With DFT-PBEsol, we obtain for the (101) surface of Ca3La4 (I4/mmm) (11.1 Å film) a surface energy of 0.8 J/m2.

Calculations on a neutral vacancy on the In sublattice in Au2Zn2In (I4/mmm, no. 139) (25-atom cell, μi = μi(pure element)) with DFT-HSE06 (remark: doubtful: it includes the strain energy of another functional's geometry) yield a defect formation energy of 0.7 eV.

With DFT-r2SCAN, we obtain for Sr substituting for Gd in Gd4Sb3 (I-43d) (1 in 16) (remark: doubtful: it includes the strain energy of another functional's geometry) a substitution energy of 0.2 eV.

Calculations on the (001) surface of DyNiIn2 (Cmcm) (3.7 Å film) with r²SCAN+SOC yield a density of states within about 0.2 eV of the Fermi level of 1.409 states/eV per atom, a largest spin moment on one atom of 4.366 μB and a largest orbital moment on one atom, in size of 0.866 μB.

Calculations on a (101)-oriented Co3PdNi2 surface (P4/mmm, no. 123) (thickness t = 7.3 Å) with HISS yield a work function of 4.3 eV.

Calculations on the neutral O self-interstitial in BaNbP2O8 (C2/m, no. 12) (36-atom cell, μi = μi(pure element)) with optB88-vdW (remark: doubtful: it includes the strain energy of another functional's geometry) yield a defect formation energy of -3.2 eV.

Calculations on La2Pt2GaGe5 (Amm2, no. 38) with SevenNet-l3i5 (machine-learned potential) yield a shear modulus (Hill average) of 19.93 GPa, a Young's modulus (Hill average) of 55.99 GPa, a highest zone-centre vibration of the computed cell of 246.9 cm⁻¹, an energy of mixing from LaPtGa3 and LaPtGe3 in the I4mm structure of -8.909 meV/atom, a Poisson's ratio (Hill average) of 0.404 and a longitudinal speed of sound in a polycrystal of 3.748 km/s.

Calculations on a (010)-oriented MgCd2O3 surface (Cc, no. 9) (thickness t = 15.6 Å) with TASK yield an ionization energy of 5.4 eV.

With DFT-r2SCAN, we obtain for a neutral F interstitial in BaCuAs (P63/mmc) (24-atom cell, from the pure elements) a defect formation energy of -4.0 eV.

Calculations on a neutral Ca-on-Pt antisite (13-fold site) in Ba2CaPt7B2 (C2/m) (36-atom cell, from the pure elements) with r²SCAN+SOC (remark: doubtful: it includes the strain energy of another functional's geometry) yield a defect formation energy of 1.8 eV.

Calculations on the (010) surface of BeHg5Te6 (Cm) (20.2 Å film) with SCAN yield an ionization energy of 5.0 eV.

With PET-OMat-S (machine-learned potential), we obtain for orthorhombic CoSe2 (Pnnm) an energy of formation of -0.3 eV/atom. Measurements on CoSe2 (Pa-3) find a formation enthalpy of -92.5 kJ/mol, or -0.32 eV/atom (298.15 K, from cell measurements at 343 to 431 K, electrochemical cell).

With DFT-PBEsol, we obtain for a (110)-oriented Co4PtAl5 surface (P4/mmm, no. 123) (thickness t = 4.0 Å) a mean distance to the nearest neighbour of 2.431 Å, a distance between the film's outermost nuclei of 2.267 Å and a shortest distance between two atoms of 2.419 Å.

With vdW-DF-cx, we obtain for substitutional Bi on the Ir site (12-fold site) in Ir3Si (I4/mcm, no. 140) (sublattice concentration 1/24) a density of states within about 0.4 eV of the Fermi level of 0.528 states/eV per atom.

With DFT-HSE06, we obtain for a (11-20)-oriented Ru2CoAl3 surface (P-3m1, no. 164) (thickness t = 10.4 Å) a density of states within about 0.2 eV of the Fermi level of 0.287 states/eV per atom, a spin polarisation near the Fermi level of -3.04 % and a largest spin moment on one atom of 2.013 μB.

Calculations on CaMg2ZnN (P4/mmm, no. 123) with DFT (LDA) yield an energy of formation of -0.5 eV/atom.

Calculations on the (101) surface of Sc5Ru4Au (P4/mmm) (9.4 Å film) with DFT-HSE06 (remark: doubtful: it includes the strain energy of another functional's geometry) yield a surface energy of 2.2 J/m2.

With DFT-PBEsol, we obtain for substitutional Al on the Si site in TaNiSi (R-3m, no. 166) (sublattice concentration 1/8) a density of states within about 0.4 eV of the Fermi level of 0.566 states/eV per atom.

With DFT-r2SCAN, we obtain for V8W (I4/mmm, no. 139) a volume of 14 Å³/atom.

With evGW0@r²SCAN, we obtain for CaCr2Se4 (P2/m, no. 10) a calculated widest gap near the Fermi level of 1.940 eV and a calculated gap between filled and empty levels of 1.940 eV.

Calculations on a neutral In vacancy (site 1 of 4) in In4Al4PAs7 (R3m) (48-atom cell, from the pure elements) with DFT-r2SCAN yield a defect formation energy of 3.6 eV.

Calculations on Mn substituting for V in ZnVAlO4 (Imma) (1 in 4) with HSEsol yield a net spin moment of the cell of 10 μB and a largest spin moment on one atom of 3.522 μB.

Calculations on a (110)-oriented Sc3GaO surface (Cmcm, no. 63) (thickness t = 9.5 Å) with DFT-HSE06 yield a density of states within about 0.2 eV of the Fermi level of 0.488 states/eV per atom.

Calculations on Cu4MnTeSe3 (Cm, no. 8) with PET-OMat-S (machine-learned potential) yield a volume of 21 Å³/atom.